DFT results

crystal  case  functional  remark  kt² [%]
Yb-doped wurtzite AlN with Yb on 16.7% of cation sites  stress-free, one quasi-random Al40Yb8N48 cell  PBEsol  the same calculation in r2SCAN+rVV10 missed its lab check  12.2